## Li$_{4}$Bi$_{3}$SbSe$_{8}$ (R$\bar{3}$m)
r2SCAN results
r2SCAN-calculated ε$_{inf}$: 11.14

## As$_{2}$Se$_{5}$ (Fdd2)
HSE06 results
calculated bandgap: 2.39 eV

## SrHfTeO$_{6}$ (P312)
r2SCAN results
total magnetic moment per atom: 0.00 μ_B/atom

## SrPb$_{5}$Cu$_{2}$S$_{7}$ (P1)
r2SCAN results
effective static dielectric constant seen by a point charge: 79.2

## Ir2VO6 (P42/mnm), (110) surface
r2SCAN results
molecular CH$_{4}$ adsorption energy (DFT, r2SCAN): -0.57 eV

## Ho2ScHfB8 (P6/mmm)
r2SCAN results
atomic volume: 10.9 Å³/atom

## SbSeCl (P321)
r2SCAN+D4 results
total magnetic moment per atom: 0.00 μ_B/atom

## GdAgHg$_{7}$Cd$_{3}$Te$_{4}$Se$_{8}$ (P1)
HSEsol results
calculated bandgap: 0.72 eV

## Sc$_{3}$BiAs (Pnma)
r2SCAN results
atomic volume: 23.1 Å³/atom

## HgOS (I$\bar{4}$)
r2SCAN+rVV10 results
D$_{calc}$: 7.15 g/cm3
cohesive energy: 2.87 eV per atom

## La2WMoN6 (C2)
r2SCAN results
D$_{calc}$: 6.47 g/cm3
E$_{compound}$ − E$_{competing}$ phases: 11 meV per atom

## MgAl$_{4}$GeN$_{6}$ (Pmn2$_{1}$)
r2SCAN results
shear elastic modulus: 118 GPa
Young's modulus of elasticity: 294 GPa

## MgCr3Se4 (I4/mmm)
r2SCAN results
atomic volume: 19.3 Å³/atom

## Zr5InBi3 (P63/mcm), (0001) surface
r2SCAN results
surface energy per unit area: 1.22 J/m2

## CsIrGa4Ge2 (P4/mmm)
r2SCAN+rVV10 results
atomic volume: 22.6 Å³/atom

## Cu$_{16}$Mg$_{7}$PtSi$_{8}$Se$_{24}$S$_{8}$ (Cm)
r2SCANh results
calculated bandgap: 0.74 eV